According to vdW-DF, ordered VPtS3Te0.5Se0.5 [Cm] has a magnetic moment per atom of 0.18 μ_B/atom.
According to rev-vdW-DF2, PtSnSe3 [P1] (P1 order) has a ΔE relative to the C2/m configuration of 93.46 meV atom⁻¹.
According to rev-vdW-DF2, ordered Ga0.625Al0.375Se0.625S0.375 [P3m1] (under 3 GPa) has a cell volume per atom of 22.0 Å^3/atom.
According to SevenNet-l3i5 (machine-learned potential), Ca2CdPBi [Cmc21] (remark: doubtful: it relaxed to a cell whose proportions differ from the given one's by over 8%) has a cell volume per atom of 27.4 Å^3/atom.
At the DFT-LDA level, Au2SnSb [P4/mmm] shows a density of states N(E) averaged over approximately E_F ± 0.2 eV of 0.443 states/eV per atom and an average electron speed at the Fermi level of 11.38 10⁵ m/s.
At the r²SCAN level, Rh2CuAl4 [I4/mmm] shows a density of states N(E) averaged over approximately E_F ± 0.2 eV of 0.347 states/eV per atom.
At the r²SCAN+rVV10 level, Zr2HfS2Se4 [P3m1] ((0001) plane strained biaxially by +0.75%) shows an out-of-plane strain ε_⊥ for the (0001) orientation of -0.378 %.
At the GGA-PBEsol level, Rb3VTe4 [I-43m] (using the K3VTe4 cell parameters) shows an elastic stiffness c11 of 37.20 GPa, an elastic stiffness c12 of 11.68 GPa and an elastic stiffness c44 of -3.21 GPa.
According to PBEsol+DMFT, Ti4RhCo3 [P4/mmm] (using the Sc4RhCo3 cell parameters) has a long-time d-shell moment in the paramagnet (maximum over sites) of 0.731 Bohr magnetons, a largest equal-time local magnetic moment of any d shell of 1.641 Bohr magnetons and a quasiparticle mass enhancement 1/Z of 1.911.
According to mBJ, YGaO3 [R3c] has an electron effective mass m* of 0.55 m0.
According to HSE, Ta5WNb6 [Immm] has a density of states N(E) averaged over approximately E_F ± 0.4 eV of 1.049 states/eV per atom.
At the r²SCAN level, DyCu2Ga2 [I4/mmm] (using the DyCu2Si2 cell parameters) shows a magnetic moment per atom of 1.02 μ_B/atom.
According to r²SCAN, ZrNbGaC [P3m1] (ordered P3m1 structure with 33% unlike-atom pairs) has a cell volume per atom of 15.6 Å^3/atom.
At the r²SCAN level, Ti2ScN [R-3m] (using the Ti2GaN cell parameters) shows a density of states N(E) averaged over approximately E_F ± 0.2 eV of 0.854 states/eV per atom, an average electron speed at the Fermi level of 2.581 10⁵ m/s, a Voigt–Reuss–Hill shear modulus of 70.00 GPa, an aggregate Young's modulus Y (VRH) of 187.0 GPa, an elastic stiffness c11 of 361.9 GPa and an elastic stiffness c12 of 102.4 GPa.
According to DFT-LDA, MgZrZn [P4/nmm] (using the MgZrAg cell parameters) has a density of states N(E) averaged over approximately E_F ± 0.2 eV of 0.712 states/eV per atom.
At the MS-B86bl level, Ca5Au4Al [P4/mmm] (remark: doubtful: it includes the strain energy of another functional's geometry) shows an enthalpy of formation of -0.61 eV per atom.
According to DFT-LDA, InGa4AlN6 [P3] (-1% uniaxial strain along [0001]) has a cell volume per atom of 11.7 Å^3/atom.
According to PET-OMat-S (machine-learned potential), Sn7S5Se2 [R-3m] has a Voigt–Reuss–Hill shear modulus of 24.00 GPa, an aggregate Young's modulus Y (VRH) of 62.57 GPa, an elastic stiffness c11 of 85.00 GPa, an elastic stiffness c12 of 31.44 GPa, an elastic stiffness c13 of 44.18 GPa and an elastic stiffness c33 of 68.18 GPa.
At the GGA-PBEsol level, PdNi2 [P-3m1] (+1.5% biaxial strain in the (0001) plane) shows a cell volume per atom of 12.2 Å^3/atom.
At the GGA-PBEsol level, Na2MnSiSe4 [P-4] (remark: doubtful: it relaxed to a cell whose proportions differ from the given one's by over 8%) shows an enthalpy of formation of -0.67 eV per atom.
According to HSE03, Ba2Sr4N3H3 [C2/m] ((010) plane strained biaxially by +1%) has a theoretical lowest direct bandgap of 2.413 eV, an E(ε) − E(0) of 0.991 meV atom⁻¹ and an avg. in-plane stress (+ = tension) of 0.758 GPa.
At the r²SCAN level, ScIn2SiS2 [C2/c] shows a density of states N(E) averaged over approximately E_F ± 0.4 eV of 0.239 states/eV per atom.
According to rev-vdW-DF2, BSe [R-3m] has a directionally averaged hole effective mass (harmonic mean) of 0.543 m0.
At the r²SCAN+rVV10 level, SnZnSSe [P3m1] ((0001) plane strained biaxially by +1%) shows an electron effective mass m* of 0.53 m0.
At the GGA-PBEsol level, CrMn2Cu [Fm-3m] (remark: doubtful) shows a density of states N(E) averaged over approximately E_F ± 0.2 eV of 0.587 states/eV per atom, an average electron speed at the Fermi level of 2.042 10⁵ m/s, a degree of spin polarisation around E_F of -50.22 % and a maximum local spin moment of 2.168 Bohr magnetons.
At the SevenNet-0 (machine-learned potential) level, Hf7Mo [P4/mmm] shows an elastic stiffness c11 of 129.5 GPa, an elastic stiffness c12 of 110.2 GPa, an elastic stiffness c13 of 95.98 GPa, an elastic stiffness c33 of 86.47 GPa and an elastic stiffness c44 of 0.02 GPa.
At the r²SCAN level, Ag5In2 [Cccm] shows a cell volume per atom of 19.2 Å^3/atom.
At the r²SCAN+rVV10 level, GeSb4S7 [P-3m1] (+0.75% biaxial strain in the (0001) plane) (remark: doubtful) shows a directionally averaged hole effective mass (harmonic mean) of 0.396 m0.
According to PBEsol+DMFT, BiVO3 [R3c] has a long-time d-shell moment in the paramagnet (maximum over sites) of 1.935 Bohr magnetons and a largest equal-time local magnetic moment of any d shell of 2.135 Bohr magnetons.
At the MACE-MPA-0 (machine-learned potential) level, Ba3Ni2O6 [I4/mmm] ((100) plane strained biaxially by -2.4%) shows a cell volume per atom of 15.5 Å^3/atom.
According to PBEsol+DMFT, V2MnSn5Si [C2] ((001) biaxial strain, ε_∥ = +3.6%, ε_⊥ = 0) has a long-time d-shell moment in the paramagnet (maximum over sites) of 3.244 Bohr magnetons and a largest equal-time local magnetic moment of any d shell of 3.441 Bohr magnetons.
According to PBEsol+DMFT, RuCu4Au4 [I4/mmm] (using the RuCu4Ni4 cell parameters) has a theoretical bandgap energy of 0.00 eV.